Calculated properties

r²SCAN+D3(BJ) run on Mo3VS5Se3 in Pm, neutral Se vacancy (site 1 of 3), 24-atom cell finished: average outward breathing displacement of the defect's nearest neighbours = -0.035 Å, largest host-atom relaxation distance = 0.050 Å
r2SCAN run on orthorhombic Li2SO4 in Cmcm, orthorhombic, neutral point defect V(S), 42-atom simulation cell finished: average outward breathing displacement of the defect's nearest neighbours = -0.405 Å, largest host-atom relaxation distance = 1.124 Å
r2SCAN run on trigonal GaAl2N2P in P3m1, trigonal, neutral point defect V(N) (next to 1 Al and 3 Ga), 24-atom simulation cell finished: average outward breathing displacement of the defect's nearest neighbours = -0.123 Å, largest host-atom relaxation distance = 0.423 Å
r2SCAN run on monoclinic CdZn2O3 in Pm, monoclinic, neutral point defect V(Cd) (site 1 of 2), 24-atom simulation cell finished: average outward breathing displacement of the defect's nearest neighbours = 0.106 Å, largest host-atom relaxation distance = 0.205 Å